Computed values

the reaction cyclo[CCHCHCHCH]* → cyclo[CCCHCHCH]* + H* on Ru(10-11) | harmonic transition-state theory on RPBE//rev-vdW-DF2 | log10 of the forward rate constant in s⁻¹ (200 °C) 8.0 | log10 of the forward rate constant in s⁻¹ (300 °C) 8.9 | log10 of the forward rate constant in s⁻¹ (400 °C) 9.6 | log10 of the backward rate constant in s⁻¹ (300 °C, per site at unit coverages) 7.4